With r2SCAN, we obtain for a Ga atom (bonded to 4 O; 3.87 Å from the defect) at interstitial H (charge -1; as H on metal; nearest metals Ga at 1.7 Å, Ga at 1.8 Å, Ga at 2.7 Å, Ga at 2.9 Å and Zn at 3.2 Å) in amorphous In-Ga-Zn oxide (In:Ga:Zn = 1:4:1) (remark: not checked against measurements; a learned potential made the glass; usually not the lowest form at this charge; without the cell's charged background, about 0.2 eV higher per unit of positive charge; with the core hole its sign may differ) a ΔEB(Ga 1s, initial state) with respect to the pristine-film Ga average of -0.31 eV and a ΔEB(Ga 1s, initial state) with respect to the same site in the defect-free cell of -0.18 eV.

With r2SCAN, we obtain for a Ga atom (bonded to 5 O; 3.29 Å from the defect) at interstitial H (charge -1; as a hydroxyl; nearest metals Ga at 2.5 Å, Ga at 2.7 Å, Ga at 3.1 Å, Ga at 3.3 Å and Ga at 3.3 Å) in a-Ga-Zn-O (cation ratio Ga:Zn = 2:1) (remark: not checked against measurements; a learned potential made the glass; metals trap two of the electrons; includes a lasting rearrangement of the glass; without the cell's charged background, about 0.2 eV higher per unit of positive charge; with the core hole its sign may differ) a ΔEB(Ga 1s, initial state) with respect to the pristine-film Ga average of -0.12 eV and a ΔEB(Ga 1s, initial state) with respect to the same site in the defect-free cell of -0.09 eV.

With r2SCAN, we obtain for a Ga atom (bonded to 5 O; 3.83 Å from the defect) at an O vacancy (charge 0; the missing O was bonded to 1 In and 3 Ga; nearest metals Ga at 1.6 Å, Ga at 1.7 Å, Ga at 2.3 Å, In at 2.7 Å and Ga at 3.2 Å) in a-In-Ga-O (cation ratio In:Ga = 1:2) (remark: not checked against measurements; a learned potential made the glass; with the core hole its sign may differ) a ΔEB(Ga 1s, initial state) with respect to the pristine-film Ga average of 0.04 eV and a ΔEB(Ga 1s, initial state) with respect to the same site in the defect-free cell of 0.11 eV.

Calculations on a Ga atom (bonded to 4 O; to 5 O without the defect; 3.24 Å from the defect) at an O vacancy holding one H (charge -1; as H on metal; the missing O was bonded to 2 In and 2 Ga; nearest metals In at 1.9 Å, Ga at 2.1 Å, In at 2.2 Å, Ga at 2.3 Å and Ga at 3.4 Å) in a-In-Ga-O (cation ratio In:Ga = 2:1) with r2SCAN (remark: not checked against measurements; a learned potential made the glass; it may ionize in a larger cell; metals trap two of the electrons, and in HSE06 such forms are almost never as stable as charge +1; includes a lasting rearrangement of the glass; without the cell's charged background, about 0.2 eV higher per unit of positive charge; with the core hole its sign may differ) yield a ΔEB(Ga 1s, initial state) with respect to the pristine-film Ga average of 0.00 eV and a ΔEB(Ga 1s, initial state) with respect to the same site in the defect-free cell of -0.48 eV.

Calculations on a Ga atom (bonded to 4 O; 3.76 Å from the defect) at an O vacancy (charge +2; the missing O was bonded to 1 Ga and 3 Zn; nearest metals Zn at 2.2 Å, Zn at 2.4 Å, Zn at 2.8 Å, Ga at 2.9 Å and Ga at 3.1 Å) in a-Ga-Zn-O (cation ratio Ga:Zn = 1:5) with r2SCAN (remark: not checked against measurements; a learned potential made the glass; includes a lasting rearrangement of the glass; without the cell's charged background, about 0.2 eV higher per unit of positive charge; with the core hole its sign may differ) yield a ΔEB(Ga 1s, initial state) with respect to the pristine-film Ga average of 0.13 eV and a ΔEB(Ga 1s, initial state) with respect to the same site in the defect-free cell of -0.11 eV.

With r2SCAN, we obtain for a Ga atom (bonded to 4 O; 3.29 Å from the defect) at interstitial H (charge +1; as a hydroxyl; nearest metals Zn at 2.3 Å, Ga at 2.4 Å, Zn at 2.5 Å, Ga at 2.6 Å and Zn at 3.1 Å) in amorphous indium gallium zinc oxide with an atomic ratio of In:Ga:Zn = 1:1:4 (remark: not checked against measurements; a learned potential made the glass; includes a lasting rearrangement of the glass; without the cell's charged background, about 0.2 eV higher per unit of positive charge; with the core hole its sign may differ) a ΔEB(Ga 1s, initial state) with respect to the pristine-film Ga average of -0.14 eV and a ΔEB(Ga 1s, initial state) with respect to the same site in the defect-free cell of -0.01 eV.

Calculations on a Ga atom (bonded to 5 O; 3.95 Å from the defect) at an O vacancy holding one H (charge -1; as H on metal; the missing O was bonded to 1 In and 2 Ga; nearest metals Ga at 1.3 Å, Ga at 2.0 Å, In at 2.2 Å, Ga at 3.5 Å and Ga at 3.6 Å) in a-In-Ga-O (cation ratio In:Ga = 1:5) with r2SCAN (remark: not checked against measurements; a learned potential made the glass; metals trap two of the electrons, and in HSE06 such forms are almost never as stable as charge +1; without the cell's charged background, about 0.2 eV higher per unit of positive charge; with the core hole its sign may differ) yield a ΔEB(Ga 1s, initial state) with respect to the pristine-film Ga average of -0.06 eV and a ΔEB(Ga 1s, initial state) with respect to the same site in the defect-free cell of -0.01 eV.

With r2SCAN, we obtain for a Ga atom (bonded to 5 O; 2.91 Å from the defect) at an O vacancy (charge 0; the missing O was bonded to 2 In and 1 Zn; nearest metals Zn at 1.3 Å, In at 2.1 Å, In at 2.2 Å, Ga at 2.9 Å and Ga at 3.0 Å) in amorphous indium gallium zinc oxide with an atomic ratio of In:Ga:Zn = 2:1:3 (remark: not checked against measurements; a learned potential made the glass; with the core hole its sign may differ) a ΔEB(Ga 1s, initial state) with respect to the pristine-film Ga average of 0.34 eV and a ΔEB(Ga 1s, initial state) with respect to the same site in the defect-free cell of -0.02 eV.

Calculations on a Ga atom (neighbours O at 1.80, 1.82, 1.86 and 1.89 Å; nearest metal Zn at 2.90 Å; 3.65 Å from the defect) at interstitial H (charge +1; as a hydroxyl; nearest metals Ga at 2.6 Å, In at 2.7 Å, In at 2.7 Å, Ga at 3.0 Å and Zn at 3.4 Å) in amorphous InGaZnO4 with r2SCAN (remark: not checked against measurements; a learned potential made the glass; includes a lasting rearrangement of the glass; without the cell's charged background, about 0.2 eV higher per unit of positive charge; with the core hole its sign may differ) yield a ΔEB(Ga 1s, initial state) with respect to the pristine-film Ga average of -0.15 eV and a ΔEB(Ga 1s, initial state) with respect to the same site in the defect-free cell of -0.33 eV.

With r2SCAN, we obtain for a Ga atom (neighbours O at 1.88, 1.92, 1.93, 1.94 and 1.97 Å; nearest metal Ga at 2.79 Å; 2.29 Å from the defect) at interstitial H (charge +1; as a hydroxyl; nearest metals Ga at 2.3 Å, Ga at 2.3 Å, Ga at 2.5 Å, Ga at 3.3 Å and Ga at 3.3 Å) in a-Ga-Zn-O (cation ratio Ga:Zn = 5:1) (remark: not checked against measurements; a learned potential made the glass; without the cell's charged background, about 0.2 eV higher per unit of positive charge; with the core hole its sign may differ) a ΔEB(Ga 1s, initial state) with respect to the pristine-film Ga average of 0.27 eV and a ΔEB(Ga 1s, initial state) with respect to the same site in the defect-free cell of 0.40 eV.

With r2SCAN, we obtain for a Ga atom (bonded to 4 O; 3.25 Å from the defect) at an O vacancy holding one H (charge -1; as H on metal; the missing O was bonded to 2 In and 2 Zn; nearest metals Zn at 1.9 Å, In at 2.1 Å, Zn at 2.7 Å, In at 3.0 Å and Ga at 3.2 Å) in amorphous indium gallium zinc oxide with an atomic ratio of In:Ga:Zn = 1:1:2 (remark: not checked against measurements; a learned potential made the glass; metals trap two of the electrons, and in HSE06 such forms are almost never as stable as charge +1; without the cell's charged background, about 0.2 eV higher per unit of positive charge; with the core hole its sign may differ) a ΔEB(Ga 1s, initial state) with respect to the pristine-film Ga average of 0.12 eV and a ΔEB(Ga 1s, initial state) with respect to the same site in the defect-free cell of 0.20 eV.

Calculations on a Ga atom (bonded to 4 O; 3.11 Å from the defect) at interstitial H (charge -1; as H on metal; nearest metals Zn at 1.6 Å, Zn at 1.8 Å, Ga at 3.1 Å, Ga at 3.2 Å and Zn at 3.3 Å) in a-Ga-Zn-O (cation ratio Ga:Zn = 1:1) with r2SCAN (remark: not checked against measurements; a learned potential made the glass; usually not the lowest form at this charge; without the cell's charged background, about 0.2 eV higher per unit of positive charge; with the core hole its sign may differ) yield a ΔEB(Ga 1s, initial state) with respect to the pristine-film Ga average of -0.22 eV and a ΔEB(Ga 1s, initial state) with respect to the same site in the defect-free cell of 0.07 eV.